DFT results

A Ga_In center in In2 La1 Pd9 [P4/mmm] (1 in 4) was studied in r²SCAN+D3(BJ)+SOC (remark: doubtful: it includes the strain energy of another functional's geometry), where its ΔE_sub equals 0.18 eV.

Within HSE06, Ca2LaInS4 [P2/m] is found to have an average volume per atom of 25.6 Å3/atom.

Within PBEsol, a Pt_Al center in Al1 B2 [P6/mmm] (1 in 24) is found to have a N(E) within ~0.4 eV of E_F of 0.134 states/eV per atom.

F6 Mg1 Mo1 [C2/m] was studied in PBE0, where its calculated widest gap in the density of states around E_F equals 3.317 eV, its calculated electronic gap between occupied and empty levels equals 3.030 eV and its largest on-site spin moment equals 1.278 μ_B.